{"compound": "thermal ALD cycle TiBr4 → purge → (CH3)3CNH2 → purge for TiN on the N/Ti-terminated (100) surface of TiN", "system": "doses: 10 Pa for 2 s then 100 Pa for 10 s, with 5 s purges", "method": "a mean-field microkinetic model on RPBE//rev-vdW-DF2 (worse than guessing on published processes)", "remark": "this model missed its lab check; the model lacks some of a nitride's states, so a lack of growth may be false; no growth of TiN; that may be false, as this functional puts deposition too far uphill", "net N deposition per ALD cycle at 400 °C [atoms/nm²]": 0.00, "net Ti deposition per ALD cycle at 400 °C [atoms/nm²]": 0.00}